Simulation summary

When the reaction [C2F3O2]* + Ru(tmm)(CO)3 → [C2F3O2]Ru(tmm)(CO)2* + CO (Ru(tmm)(CO)3 = tricarbonyl(trimethylenemethane)ruthenium) at a full inhibitor layer of CF3COOH (bound by CF3COOH → C2O2F3* + ½ H2; 6.3 per nm²) on bare Ru(0001) slab (1.57 nm² of surface per supercell) is calculated with rev-vdW-DF2//r2SCAN+rVV10 (remark: not checked against measurements), the reaction energy (from the separated reactants to the adsorbed products) is 2.47 eV and the reaction energy (from the separated reactants to the separated products) is 2.59 eV.
When the reaction CH2CHCH2O* → CH2CHCH2* + O* on Rh(111) is calculated with r2SCAN+rVV10//rev-vdW-DF2 (remark: not checked against measurements; the slab's lower magnetic state isn't used), the reaction energy (each species adsorbed separately) is -0.77 eV.
We ran HSE06-D3(BJ)//r2SCAN+rVV10 on the reaction [C2H3O2]* + HfCp2Me2 → Me* + [C2H3O2]Hf(C5H5)2Me (HfCp2Me2 = bis(cyclopentadienyl)dimethylhafnium) at a full inhibitor layer of acetic acid (bound by AcOH + NH2* → C2H3O2* + NH3; 4.3 per nm²) on amorphous Si3N4, surface groups: 4.3 NH2/nm² + 4.3 NH/nm² (1.16 nm² of surface per supercell) (remark: not checked against measurements; its edge-sharing tetrahedra may be unusually reactive; one patch of a glass that a learned potential made; other bonds change too; the slab has a lower form) and found that its reaction energy (from the separated reactants to the adsorbed products) is -1.38 eV and its reaction energy (from the separated reactants to the separated products) is -0.72 eV.
When the loss of one H atom from adsorbed HCO to the Mo(321) surface, leaving CO* and H* is calculated with r2SCAN+rVV10//rev-vdW-DF2 (remark: not checked against measurements), the reaction energy (each species adsorbed separately) is -0.46 eV.
When the reaction Al(C2H5)3Cl* → Al(C2H5)2Cl* + C2H5* on Al/Rh-terminated RhAl(110) is calculated with r2SCAN+rVV10//rev-vdW-DF2 (remark: this method puts whole depositions too far uphill), the reaction energy (each species adsorbed separately) is -0.85 eV.
When Ta(NH2)F5* → TaF5* + NH2* on the N-terminated ε-TaN(10-11) surface is calculated with RPBE//rev-vdW-DF2 (remark: this method puts whole depositions too far uphill; a bond is so stretched that an adsorbate may be little more than its pieces), the reaction energy (each species adsorbed separately) is -1.60 eV.
When the reaction MoO2(acac)2 → MoO2(acac)* + acac* (with further changes of bonds; MoO2(acac)2 = bis(acetylacetonato)dioxomolybdenum) on a-MoO3 surface (4.1 OH nm⁻²) representing the native oxide of molybdenum (1.46 nm² of surface per supercell) is calculated with HSE06-D3(BJ)//r2SCAN+rVV10 (remark: not checked against measurements; one patch of a glass that a learned potential made), the reaction energy (from the separated reactants to the adsorbed products) is -1.46 eV.
When the reaction O-H* + SiMe2(nBu)(NMe2) → O-SiMe2(nBu)* + HNMe2 (SiMe2(nBu)(NMe2) = butyl(dimethylamino)dimethylsilane) on methylated amorphous SiO2 (a model of SiOCH), with 2.8 Si-CH3 and 1.4 OH per nm² (1.45 nm² cell) is calculated with optB88-vdW//r2SCAN+rVV10 (remark: not checked against measurements; one patch of a glass that a learned potential made; the slab may have a lower form), the reaction energy (from the separated reactants to the adsorbed products) is -1.82 eV, the reaction energy (from the separated reactants to the separated products) is -1.47 eV and the desorption energy of the gaseous product is 0.35 eV.
We ran r2SCAN+rVV10 on the reaction Si-N + H2O → Si-OH + H-N of one molecule with one Si-N bond in silicon-rich hydrogenated amorphous silicon nitride (SiN:H) with 13% H (modelled as Si52N56H16) (lowest found in a search over such bonds) (remark: this method missed its lab check on reaction energies; the glass is a bond-switching model; includes a lasting rearrangement of the glass) and found that its reaction energy (from the free gas and the empty glass, negative if favourable) is -1.29 eV.
When the reaction Si-CH3 + NH3 → Si-NH2 + CH4 of one molecule with one Si-CH3 bond in organosilicate glass (SiCOH) with two methyl groups to three Si (modelled as Si27C18O45H54) (at one 1.84 Å bond picked as typical, with the attacked Si bonded to 3 O and 1 C, and the leaving C to 3 H and 1 Si at angles of 109°, 110° and 113° to the bond) is calculated with PBE0-D3(BJ) on r2SCAN+rVV10 geometries (remark: the same calculation in r2SCAN+rVV10 missed its lab check on reaction energies; the glass is a bond-switching model), the reaction energy (from the free gas and the empty glass, with the by-product removed to the gas, negative if favourable) is -0.66 eV.
We ran r2SCAN+rVV10 on the reaction Si(nPr)Cl3 → SiC3H7Cl2* + Cl* (Si(nPr)Cl3 = trichloro(propyl)silane) on bare TiN(100) (1.16 nm² cell) (remark: not checked against measurements) and found that its reaction energy (from the separated reactants to the adsorbed products) is -2.60 eV.
We ran r2SCAN+rVV10//rev-vdW-DF2 on the loss of one H atom from adsorbed CH3NC to the Ni(111) surface, leaving CH2NC* and H* (remark: not checked against measurements) and found that its reaction energy (each species adsorbed separately) is 0.45 eV.
We ran rev-vdW-DF2 on surface decomposition of CH3C(CH)N* to CH2C(CH)N* + H* on the Si termination of CoSi2(111) (remark: not checked against measurements) and found that its reaction energy (each species adsorbed separately) is 0.36 eV.
We ran rev-vdW-DF2 on the reaction CH3CNCH* → CH2CNCH* + H* on Al/Ir-terminated IrAl(110) (remark: not checked against measurements) and found that its reaction energy (each species adsorbed separately) is 0.21 eV.
We ran RPBE//rev-vdW-DF2 on SiN(C(CH3)(NCH3))(CH3)* + H* formation from SiHN(C(CH3)(NCH3))(CH3)* on (110)-oriented, Ru/Si-terminated RuSi in its CsCl-type phase (remark: not checked against measurements) and found that its reaction energy (each species adsorbed separately) is 0.35 eV.
When the reaction B-C + NH3 → B-NH2 + H-C of one molecule with one B-C bond in non-crystalline SiBCN with 8 atom % H (represented by Si28B24N54C8H10) (at one 1.64 Å bond picked for a low transition state and for a low product, with the attacked B bonded to 1 N and 2 C, and the leaving C to 2 B and 2 Si at angles of 91°, 117° and 121° to the bond) is calculated with PBE0-D3(BJ) on r2SCAN+rVV10 geometries (remark: the same calculation in r2SCAN+rVV10 missed its lab check on reaction energies; the glass is a bond-switching model; this glass's gap and easiest reactions may be those of defects), the reaction energy (from the free gas and the empty glass, negative if favourable) is -2.10 eV.